Task: estimate the PET-MAD-S 1.6 (machine-learned potential) result for Al2Cu2S2SeTe (P1).
Answer: transverse speed of sound in a polycrystal 2.607 km/s and elastic Debye temperature 313.9 K

Task: estimate the DFT (PBEsol) result for BrCs2IORb2 (I4mm).
Answer: transverse speed of sound in a polycrystal 1.128 km/s and elastic Debye temperature 109.9 K

Task: estimate the Stillinger-Weber (force field) result for Cd2Hg4SSe5 (Cm).
Answer: transverse speed of sound in a polycrystal 1.792 km/s and elastic Debye temperature 197.7 K

Task: estimate the HISS result for Cs2F5Fe (P4/mmm).
Answer: transverse speed of sound in a polycrystal 1.831 km/s and elastic Debye temperature 216.0 K

Q: What does PET-OMat-S+D3(BJ) (machine-learned potential) give for AlCdInSeTe3 (P1)?
A: The transverse speed of sound in a polycrystal is 1.784 km/s and the elastic Debye temperature is 187.0 K.

Q: What does DFT (PBEsol) give for I3InNa2 (Immm)?
A: The transverse speed of sound in a polycrystal is 1.335 km/s and the elastic Debye temperature is 135.2 K.

Q: What does PET-OMat-S (machine-learned potential) give for Co2MgNi2Sc (Imm2)?
A: The transverse speed of sound in a polycrystal is 3.184 km/s and the elastic Debye temperature is 445.3 K.

Q: What does r2SCAN meta-GGA give for Ag3NbS2Te2 (C2)?
A: The transverse speed of sound in a polycrystal is 1.232 km/s and the elastic Debye temperature is 137.8 K.